First-principles data

Ca3Mg2Fe(CO3)6 [P-1] by HSE06 => ε∞ 2.67, n 1.64, Δn 0.178, below-bandgap Fresnel reflectance 0.058, electronic contribution to the polarizability 27.6 Å³ per formula unit
Tl2AlF5 [Cmcm, no. 63] by HSE06 => ε∞ 2.55, n 1.60, Δn 0.080, below-bandgap Fresnel reflectance 0.053, electronic contribution to the polarizability 11.8 Å³ per formula unit